| crystal | space group | case | functional | remark | fault energy per unit area [mJ/m²] |
|---|---|---|---|---|---|
| ZnTe | F4̄3m | antiphase boundary with (110) as its boundary plane, free-electron density of 10×10²⁰ /cm³ | LDA on r2SCAN geometries | not checked against measurements | 746 |
| Ru | P63/mmc | I1 stacking fault on (0001), under 2% tensile biaxial strain in the plane | LDA on r2SCAN geometries | not checked against measurements | 391 |
| BAs | F-43m | twin lamella three spacings thick on (111), both faces together | LDA on r2SCAN geometries | not checked against measurements | -0.7 |
| GaSb | F4̄3m | CTB on (111), rotational twin, free-electron concentration 2×10²⁰ cm⁻³ | PBEsol on r2SCAN geometries | not checked against measurements | 22.5 |